Computed values

With hybrid DFT (HSE06), we obtain for Fe5V(PO4)6 (space group P1, #1) a calculated minimum vertical gap between the valence and conduction bands of 1.38 eV.
Calculations on Fr2NaTlI6 (space group Fm-3m, #225) with r²SCAN+rVV10 yield a calculated minimum vertical gap between the valence and conduction bands of 0.17 eV, a calculated band gap with SOC of 0.09 eV and a calculated minimum direct band gap with spin-orbit coupling of 0.09 eV.
Calculations on CuMnPtS4 (space group Imma, #74) with hybrid DFT (HSE06) yield a calculated minimum vertical gap between the valence and conduction bands of 0.79 eV.
With hybrid DFT (HSE06), we obtain for plutonium oxychloride (PuOCl) (space group R-3m, #166) a calculated minimum vertical gap between the valence and conduction bands of 3.04 eV.
With hybrid DFT (HSE06), we obtain for Y2Tc2O7 (space group Fd-3m) a calculated minimum vertical gap between the valence and conduction bands of 2.92 eV.
With hybrid DFT (HSE06), we obtain for MgGaRhO4 (space group P4_122, #91) a calculated minimum vertical gap between the valence and conduction bands of 3.14 eV and a calculated band gap with SOC of 3.15 eV.
Calculations on indium fluoride (InF3) (space group Pnma, #62) with hybrid DFT (HSE06) yield a calculated minimum vertical gap between the valence and conduction bands of 6.42 eV and a calculated band gap with SOC of 6.42 eV. Experimentally, InF3 (R-3c) has a band gap of 8.2 eV.
Calculations on InAl2N3 (space group Cc, #9) with hybrid DFT (HSE06) yield a calculated minimum vertical gap between the valence and conduction bands of 3.27 eV and a calculated band gap with SOC of 3.21 eV.
Calculations on PuHfF6 (space group Fm-3m, #225) with hybrid DFT (HSE06) yield a calculated minimum vertical gap between the valence and conduction bands of 0.61 eV.
Calculations on MgMnV(PO4)2F2 (space group P-1, #2) with hybrid DFT (HSE06) yield a calculated minimum vertical gap between the valence and conduction bands of 1.52 eV.
With hybrid DFT (HSE06), we obtain for FrHoCdSe3 (space group Cmcm, #63) (remark: 4f levels left out) a calculated minimum vertical gap between the valence and conduction bands of 2.97 eV, a calculated band gap with SOC of 2.84 eV and a calculated minimum direct band gap with spin-orbit coupling of 2.84 eV.
With hybrid DFT (HSE06), we obtain for C30H28S2 (space group P-1, #2) a calculated minimum vertical gap between the valence and conduction bands of 2.86 eV and a calculated band gap with SOC of 2.75 eV.
Calculations on Fr2LaAgBr6 (space group Fm-3m, #225) with hybrid DFT (HSE06) yield a calculated minimum vertical gap between the valence and conduction bands of 4.97 eV, a calculated band gap with SOC of 4.45 eV and a calculated minimum direct band gap with spin-orbit coupling of 4.87 eV.
With hybrid DFT (HSE06), we obtain for MgCrTeO6 (space group P-31c, #163) a calculated minimum vertical gap between the valence and conduction bands of 1.21 eV.
With hybrid DFT (HSE06), we obtain for BaCa6O(PO4)4 (space group R-3m) a calculated minimum vertical gap between the valence and conduction bands of 6.06 eV and a calculated band gap with SOC of 6.05 eV.
Calculations on C16H20N2O8 (space group P-1) with r²SCAN+rVV10 yield a calculated minimum vertical gap between the valence and conduction bands of 2.15 eV.
Calculations on Tl3Ho2ScSe6 (space group C2/m, #12) with r²SCAN+rVV10 (remark: 4f levels left out) yield a calculated minimum vertical gap between the valence and conduction bands of 1.58 eV, a calculated band gap with SOC of 1.12 eV and a calculated minimum direct band gap with spin-orbit coupling of 1.42 eV.
With hybrid DFT (HSE06), we obtain for CsKCdF4 (space group I4mm, #107) a calculated minimum vertical gap between the valence and conduction bands of 6.92 eV and a calculated band gap with SOC of 6.00 eV.
Calculations on Rb3As2Br6Cl3 (space group P-3m1, #164) with hybrid DFT (HSE06) yield a calculated minimum vertical gap between the valence and conduction bands of 2.61 eV and a calculated band gap with SOC of 2.58 eV.
With r²SCAN+U, we obtain for NiCrO(PO4) (space group C2/c) a calculated minimum vertical gap between the valence and conduction bands of 2.49 eV.
Calculations on KLi3Fe(C2O4)3 (space group C2/c, #15) with hybrid DFT (HSE06) yield a calculated minimum vertical gap between the valence and conduction bands of 2.77 eV.
With hybrid DFT (HSE06), we obtain for TlCr3Se5 (space group C2/m) a calculated minimum vertical gap between the valence and conduction bands of 1.55 eV and a calculated band gap with SOC of 1.03 eV.
With r²SCAN+rVV10, we obtain for Rb2Pb2USe6 (space group C2/m, #12) a calculated minimum vertical gap between the valence and conduction bands of 0.85 eV and a calculated band gap with SOC of 0.67 eV.
Calculations on CsKZn2Cl6 (space group C2/c, #15) with hybrid DFT (HSE06) yield a calculated minimum vertical gap between the valence and conduction bands of 5.80 eV and a calculated band gap with SOC of 5.79 eV.